DFT results

LiFeS2 (I-42d) | r2SCAN+rVV10 | mass per unit volume: 2.71 g cm⁻³ | energy above the convex hull of competing phases: -18 meV per atom | E_coh: 4.11 eV/atom
BaAgBi (P63/mmc) | DFT (r2SCAN) | mass per unit volume: 7.50 g cm⁻³ | energy above the convex hull of competing phases: -69 meV per atom | E_coh: 3.19 eV/atom | density of states at the Fermi level: 0.00 per eV per atom
HgCs6Te4 (P6_3mc) | r2SCAN+rVV10 | mass per unit volume: 4.68 g cm⁻³ | E_coh: 2.54 eV/atom
Ti2HoNaO6 (Pmn2_1) | DFT (r2SCAN) | mass per unit volume: 5.79 g cm⁻³ | energy above the convex hull of competing phases: 28 meV per atom
UBaO2Br5F (P1) | DFT (r2SCAN) | mass per unit volume: 4.26 g cm⁻³ | energy above the convex hull of competing phases: 33 meV per atom | E_coh: 4.27 eV/atom
AlNb3Zr2 (R-3m) | DFT (r2SCAN) | mass per unit volume: 6.88 g cm⁻³ | E_coh: 5.86 eV/atom | density of states at the Fermi level: 1.166 per eV per atom
TiNa2Se3 (C2/m) | r2SCAN+rVV10 | mass per unit volume: 4.15 g cm⁻³ | energy above the convex hull of competing phases: -23 meV per atom | E_coh: 3.90 eV/atom
Rh3ScH4 (Pm-3m) | DFT (r2SCAN) | mass per unit volume: 8.80 g cm⁻³ | energy above the convex hull of competing phases: 17 meV per atom | E_coh: 4.09 eV/atom | density of states at the Fermi level: 0.35 per eV per atom